Computed values

- Hf4Ni3P8 (P-4m2): PBEsol+DMFT maximum dynamically screened moment of a d shell in the paramagnetic state 0.043 Bohr magnetons, max. instantaneous d moment 0.978 Bohr magnetons
- niobium(II) sulfide (P3m1), substitutional vanadium on the niobium site, 1 of 18 replaced: r2SCAN meta-GGA N(E) within ~0.4 eV of E_F 0.592 states/eV per atom
- rutile germanium(IV) oxide (P4_2/mnm), Mo(Ge), 1 of 16 replaced: SCAN+rVV10 (remark: doubtful: differences from other cells or methods may come from unequal k-meshes, smearings or other settings) largest on-site spin moment 1.649 Bohr magnetons
- In5P3As2 (R-3m), (11-20) surface, 7.8 Å film: HSE06 hybrid DFT (remark: doubtful: it includes the strain energy of another functional's geometry) surface formation energy 0.55 J m-2
- Hf2Ta2NbC5(001) surface (I4/mmm), 11.2 Å thin film: HSE06 hybrid DFT (remark: doubtful: it includes the strain energy of another functional's geometry) surface formation energy 1.79 J m-2
- TiTaNb6 (Amm2), neutral Ta vacancy, 32-atom cell: r2SCAN meta-GGA greatest distance moved by any host atom 0.233 Å
- AgCu5Zn4(110) surface (P4/mmm), 8.3 Å thin film: GAM (remark: doubtful: it includes the strain energy of another functional's geometry) surface formation energy 1.10 J m-2
- In3AsS2(100) surface (Immm), 7.9 Å thin film: DFT-LDA calculated band gap 0.00 eV
- Y2Pt3PdGa4 (P-4m2), neutral Y vacancy, 30-atom cell: r2SCAN meta-GGA average nearest-neighbor outward relaxation at the defect site -0.008 Å, greatest distance moved by any host atom 0.079 Å
- MgCd2Zn3O6 (Pm), V(Cd)^0 (site 2 of 2), 24-atom host supercell, chemical potentials taken from the elemental phases: r2SCAN+D3(BJ) ΔE_f 5.23 eV
- copper iron tin sulphide (P-42m): N12 magnetic moment 0.49 Bohr magnetons per atom
- V3SeS3 (Cm): GGA-PBEsol magnetic moment 0.26 Bohr magnetons per atom
- dihafnium silicide (I4/mcm), Nb(Hf), 6.25% Nb substitution: HSE06 hybrid DFT N(E) within ~0.4 eV of E_F 0.297 states/eV per atom
- Ru2RhAl3 (P-3m1): TM N(E) within ~0.4 eV of E_F 0.572 states/eV per atom
- monoclinic indium digermanate, Co(In), 1 of 6 replaced: r2SCAN meta-GGA (remark: doubtful: the cell isn't fully relaxed) net μ_spin per cell 4 Bohr magnetons, largest on-site spin moment 3.069 Bohr magnetons
- Cr4AgZnSe8 (I-4m2): r2SCAN meta-GGA cell parameter a 7.500 Å, c 10.61 Å